Crystal & Space group & Case & Method & Remark & Result \\
\hline
CuCrAsCl & R3m & - & PET-OMat-S (machine-learned potential) & without LO-TO splitting & highest-frequency Γ mode without LO–TO splitting 289 cm^-1 \\
InSi$_2$TaO$_8$ & I-4m2 & - & DFT (PBEsol) & - & computed band gap 3.6 eV \\
CdZnO$_2$ & P3m1 & at 10 GPa & PET-OMAD-S (machine-learned potential) & - & mean atomic volume 13 Å³/atom \\
MoRu$_2$Ir$_2$Al$_4$ & P3m1 & -1.5% uniaxial strain along [0001] & CHGNet 0.3.0 (machine-learned potential) & - & mean atomic volume 17 Å³/atom \\
CaPbSn$_2$O$_6$ & P4/mmm & - & HSE06@PBE & - & computed smallest valence-to-conduction band gap at the same k-point 4.426 eV \\
TiNbAl$_6$ & C2/m & -3.6% biaxial strain in the (100) plane & RPBE & - & near-Fermi-level density of states (DOS, window half-width ≈ 0.2 eV) 0.279 states/eV per atom \\
WV2 & Fd-3m & - & r2SCAN meta-GGA & - & near-Fermi-level density of states (DOS, window half-width ≈ 0.2 eV) 0.502 states/eV per atom; Hill shear modulus 100.6 GPa; Young's modulus E in the Hill approximation 265.9 GPa; second-order elastic constant C$_{11}$ 390.8 GPa; second-order elastic constant C$_{12}$ 177.0 GPa; second-order elastic constant C$_{44}$ 96.63 GPa \\
HgZnS$_2$ & P3m1 & - & DFT (PBEsol) & - & second-order elastic constant C$_{13}$ 47.61 GPa; second-order elastic constant C$_{33}$ 128.3 GPa; second-order elastic constant C$_{44}$ 19.88 GPa; ν$_{VRH}$ 0.348; polycrystalline longitudinal elastic wave velocity v$_l$ 3.948 km s⁻¹; transverse sound velocity v$_t$ of the polycrystalline aggregate 1.907 km s⁻¹ \\